{"compound": "MnO₂Rb", "space_group": "P-1", "system": "neutral O vacancy (VO) (site 6 of 6), cell size N_atoms = 24", "method": "DD-r2SCANH", "remark": "not the ground state; doubtful: a missing or small moment may come from starting with too little spin, or none", "net spin moment of the cell [μB]": 24, "largest spin moment on one atom [μB]": 4.074}